Simulation summary

free-standing (101) slab of polar orthorhombic (Pca21) Hf0.5Zr0.5O2 with 8 cation layers, polar axis c, Hf and Zr in alternate planes, at -1.5% biaxial strain, bare, faces named by its polarization as cut / r2SCAN+rVV10 (remark: not checked against measurements; the film left that phase as it relaxed, and what it became depends on the search) / bond length averaged over cation layer 1 counting inward from the face toward which the polarization points 2.072 angstrom / bond length averaged over cation layer 2 counting inward from the face toward which the polarization points 2.097 angstrom / bond length averaged over cation layer 3 counting inward from the face toward which the polarization points 2.134 angstrom / bond length averaged over cation layer 4 counting inward from the face toward which the polarization points 2.117 angstrom / bond length averaged over cation layer 5 counting inward from the face toward which the polarization points 2.109 angstrom / bond length averaged over cation layer 6 counting inward from the face toward which the polarization points 2.134 angstrom
freestanding (001)-oriented tetragonal ZrO2 (P42/nmc) thin film with a thickness of 6 cation layers, indexed on a 3.6 × 3.6 × 5.2 Å cell, with 2 × (O added as a peroxide) on each face per 26 Å² cell / r2SCAN+rVV10 (remark: not checked against measurements) / mean cation–anion bond length in cation layer 1 (numbered from the surface, average of the two faces) 2.175 angstrom / mean cation–anion bond length in cation layer 2 (numbered from the surface, average of the two faces) 2.156 angstrom / mean cation–anion bond length in cation layer 3 (numbered from the surface, average of the two faces) 2.157 angstrom
free-standing (001) slab of polar orthorhombic (Pca21) HfO2 with 8 cation layers, polar axis c, bare, faces named by its polarization as cut / r2SCAN+rVV10 (remark: not checked against measurements; the film left that phase as it relaxed, and what it became depends on the search) / bond length averaged over cation layer 1 counting inward from the face toward which the polarization points 2.053 angstrom / bond length averaged over cation layer 2 counting inward from the face toward which the polarization points 2.114 angstrom / bond length averaged over cation layer 3 counting inward from the face toward which the polarization points 2.121 angstrom / bond length averaged over cation layer 4 counting inward from the face toward which the polarization points 2.122 angstrom / bond length averaged over cation layer 5 counting inward from the face toward which the polarization points 2.122 angstrom / bond length averaged over cation layer 6 counting inward from the face toward which the polarization points 2.121 angstrom